Computed values

InGaZnO4 (amorphous, bare surface), Cl atom (bonded to Ti) of intact adsorbed TiCl4, adsorbed at an areal density of 0.86/nm² by HSE06 ΔSCF on r²SCAN+rVV10 geometries (remark: not checked against measurements; one small patch, and a learned potential made the glass) => chemical shift ΔEb of the chlorine 2p3/2 binding energy relative to chlorine bonded to titanium in TiCl4 vapour -1.74 eV
[Ga(H3SiO4)2(H2O)4]⁺ cation in water, octahedral, singlet, ligand bound by 2 O, protonated at O ×6; ligand, in any protonation state: silicate by ωB97M-V/SMD//B3LYP-D4 with no outer waters => net atomic charge of gallium from intrinsic atomic orbitals 1.32 e, IAO fragment charge averaged over the H3SiO4 ligands -0.50 e, mean IAO fragment charge per aquo ligand 0.17 e, highest IAO charge on any H atom 0.439 e
the reaction 1/2 [RhCl(CO)2]2(g) + 1/3 NH3(g) → Rh(s) + 2 CO(g) + 1/6 N2(g) + HCl(g) by RPBE//rev-vdW-DF2 (remark: this method missed its lab check, putting depositions too far uphill) => reaction energy without zero-point or thermal corrections 1.93 eV, thermodynamic driving force as ΔG of reaction at 200 °C, each gas at 1 bar 0.18 eV, thermodynamic driving force as ΔG of reaction at 300 °C, each gas at 1 bar -0.14 eV, thermodynamic driving force as ΔG of reaction at 400 °C, each gas at 1 bar -0.45 eV
4H-silicon carbide, V_C-V_Si, quasi-cubic (k) C and Si sites, total magnetic moment 1 μ_B for q = -1 and 0 μ_B for q = -2, metastable configuration for q = -2 by HSE06 (remark: such barriers missed their lab check, and real ones can be far lower) => height of the crossing point above the initial-state minimum in the configuration coordinate diagram, electron capture at q = -1 0.13 eV, Marcus barrier for conduction-band electron capture by the -1 charge state 0.14 eV
COOH* dissociation into CO2* and H* on the Si-terminated C49-TiSi2(021) surface (a < c < b) by r²SCAN+rVV10//rev-vdW-DF2 (remark: not checked against measurements) => ΔE_rxn (species adsorbed separately) -0.11 eV
gas-phase dissociative electron attachment e⁻ + Hf(NMe2)4 → Hf(NMe2)3 + NMe2⁻ by r²SCAN-D4//ωB97X-D3(BJ) (remark: not checked against measurements) => minimum energy thermochemically required for the reaction at 0 K 3.44 eV
monoclinic ZrO2 (P21/c), Cl on O's site next to N on O's site, in its lowest form at each charge by r2SCAN (remark: its two charges lie on unlike sites or axes; not checked against measurements) => transition level ε(0/−) measured from the VBM 4.14 eV, pressure dependence of the (0/-1) level above EV, d(ET − EV)/dP 11 meV/GPa, pressure coefficient of the (0/-1) transition level relative to the conduction band, as depth below the CBM -10 meV/GPa
monoclinic (P21/c) Hf0.5Zr0.5O2 with Ce on 6.25% of the cation sites, clamped to the polar phase's (111) plane at +1% biaxial strain, in its own lowest orientation, one quasi-random Hf15Zr15Ce2O64 cell by r²SCAN+rVV10 => average dynamical charge of Ce, Born (transverse) 5.61 e, average dynamical charge of Hf, Born (transverse) 5.24 e, average dynamical charge of Zr, Born (transverse) 5.30 e, average dynamical charge of O, Born (transverse) -2.65 e
amorphous SiO2 bearing 4.1 OH groups per square nanometer, Al atom (bonded to 3 C, and to O of the surface) of intact adsorbed AlEt3, adsorbed at an areal density of 0.69/nm² by r²SCAN ΔSCF on r²SCAN+rVV10 geometries (remark: not checked against measurements; one small patch, and a learned potential made the glass; the surface is metastable, as it has a lower form; at best metastable, as a reacted form is lower) => Al 2p3/2 BE shift vs. Al bonded to 3 C in AlEt3(g) -1.21 eV, initial-state part of the Al 2p3/2 shift (relative to Al bonded to 3 C in gaseous AlEt3) -0.42 eV, final-state (screening) part of the Al 2p3/2 shift (relative to Al bonded to 3 C in gaseous AlEt3) -0.79 eV
gas-phase DEA channel Mo(OH)2 + e⁻ → Mo(OH)⁻ + OH by B2GP-PLYP-D3(BJ)//ωB97X-D3(BJ) (remark: not checked against measurements) => minimum energy thermochemically required for the reaction at 0 K 3.69 eV
Te + Os system (two neutral atoms in free space), tellurium projectile, osmium target at rest, energies in the laboratory system, classical scattering by the repulsive branch of the lowest state identified by scalar-relativistic r²SCAN (remark: not checked against measurements) => Sn at 167 eV 457 eV Å², Sn at 501 eV 904 eV Å², Sn at 1671 eV 1740 eV Å², Sn at 5012 eV 2930 eV Å²
extra Mg atom in organosilicate glass (SiCOH) with CH2 as a quarter of its bridges, charge state 0, ground-state site in each structural model, averaged over models by r2SCAN (remark: this method missed its lab check; the glass is a bond-switching model) => nearest-neighbour distance from Mg 1.73 Å
clean (110) facet of Mo, bis(ethylbenzene)molybdenum adsorbed on a full inhibitor layer of acetylacetone (enol) (bound by Hacac → C5H7O2* + ½ H2; 3.3 per nm²), 1.54 nm² supercell, gas pressure 10 Pa by transition-state theory on rev-vdW-DF2//r²SCAN+rVV10 (remark: not checked against measurements; with estimated vibrations) => log10(equilibrium coverage) of the molecularly adsorbed species at 250 °C, as a fraction of sites and with reactions neglected -9.2
Si–N bond cleavage in SiH3-NHSiH3 (a cluster model of H-rich nitride or polysilazane) by HF2⁻ in aqueous solution, microsolvated by 3 extra waters, 1 mol/L etchant, associative route by ωB97M-V/SMD//B3LYP-D4 (remark: this method missed its lab check; ωB97M-V's Si-N barriers are far below those from measured etch rates) => gas-phase electronic contribution to the activation free energy at 25 °C -33.0 kJ mol⁻¹, implicit solvation term in ΔG‡ (25 °C) 29.2 kJ mol⁻¹, ΔZPE‡ at 25 °C 3.0 kJ mol⁻¹, thermal enthalpy correction to ΔG‡ (excluding ZPE) at 25 °C 3.0 kJ mol⁻¹, −TΔ‡S (25 °C) 42.5 kJ mol⁻¹
the 180° domain wall on (100) in polar orthorhombic (Pca21) HfO2, with the tetragonal pattern kept and the polar layers shifted by half a cell, strained across the polar axis by -1.5% along a and 0% along b by r2SCAN (remark: not checked against measurements) => σDW 481.2 mJ/m², domain-wall migration barrier for a one-step shift of the whole wall, with O staying in its cation tetrahedron 9.7 mJ/m², cross-wall polarization change (O staying in its cation tetrahedron) 109.4 μC cm⁻²
aqueous [PO(OH)3], tetrahedral, singlet by ωB97M-V/SMD//B3LYP-D4 with no outer waters => net atomic charge of phosphorus from intrinsic atomic orbitals 2.28 e, average net charge per OH⁻ ligand from IAO population analysis -0.40 e, IAO charge on the oxo ligand -1.07 e, highest IAO charge on any H atom 0.447 e
the gas-phase reaction RuO3 → RuO2 + O by CCSD(T)//PBE0-D3(BJ) (remark: not checked against measurements) => DH_298 (bond dissociation enthalpy) 438.6 kJ mol⁻¹
octafluorocyclobutane adsorbed on Si(111), with one H on each top Si atom, molecular adsorbate, areal density 0.87 nm⁻² by r²SCAN+rVV10 => sum of the net atomic Bader charges over the adsorbate -0.04 e, vacuum level shift upon adsorption -0.02 eV
gas-phase reaction AlI3 + H2S → AlI2(SH) + HI by ωB97M(2)//PBE0-D3(BJ) (remark: not checked against measurements) => heat of reaction at 298 K (ΔH, negative if exothermic) 33.8 kJ mol⁻¹
the reaction iPr-amd* → CH3CH(CH2)NC(CH3)NCH(CH3)CH3* + H* on Al/Co-terminated CoAl(110), iPr-amd: N,N'-diisopropylacetamidinate by optB88-vdW//rev-vdW-DF2 (remark: the same calculation in rev-vdW-DF2 missed its lab check; the program warned about an electronic state) => barrier height from the adsorbed reactant to the transition state 0.47 eV
ruthenium aluminide (RuAl) (Pm-3m, No. 221), Mn substituting for Ru at the (112) antiphase boundary, fault vector 1/2[11-1], slid laterally off the ideal configuration by r2SCAN => magnetic moment of Mn at the site nearest the fault plane 3.30 μ_B, magnetic moment of the manganese atom at a site remote from the fault plane 3.38 μ_B
bare wurtzite ZnO(10-10), surface O atom (bonded to 2 Zn, and to Hf of the adsorbate; 0.3 Å above the adsorbate-free surface's top heavy atom) beside the adsorbed product of the step Hf(NMe2)4 → Hf(NMe2)3* + NMe2*, coverage 0.75 per nm² by r²SCAN on r²SCAN+rVV10 geometries (remark: the product may have lower forms) => ground-state QTAIM charge of O -1.29 e, Bader atomic charge q(O) in the core-hole final state, hole charge counted -0.81 e
near-interface O vacancy in Al2O3/4H-SiC(0001), 5.9 Å into the amorphous Al2O3 from interface 1, the Si face, (0001), of 4H-SiC against Al2O3, at a site bonded to 3 Al, Fermi level at the VBM of 4H-SiC, against O2 molecules by HISS (remark: one site in one model; includes a wider rearrangement of the stack; not converged with the cell's size; not checked against measurements) => formation energy, charge state +1 4.08 eV, formation energy, charge state 0 5.90 eV
amorphous Ta2O5 surface bearing 4.7 OH groups per nm², reaction O-H* + MoOF4 → O-MoF4(OH)*, 1.27 nm² supercell, gas pressure 10 Pa by transition-state theory on rev-vdW-DF2//r²SCAN+rVV10 (remark: this method missed its lab check on sticking probabilities; a lower path may exist; a proton moves first, over the path's highest saddle; includes a surface proton's move; one patch of a glass that a learned potential made; other bonds change too; the product can fall back, so it assumes a further step that takes 1 s; the slab has a lower form) => log10 of the net rate per site in s⁻¹ at 150 °C, ignoring competing reactions -0.9, log10 of the net rate per site in s⁻¹ at 250 °C, ignoring competing reactions -0.8, log10 of the net rate per site in s⁻¹ at 350 °C, ignoring competing reactions -2.6, log10 of the net rate per site in s⁻¹ at 450 °C, ignoring competing reactions -4.1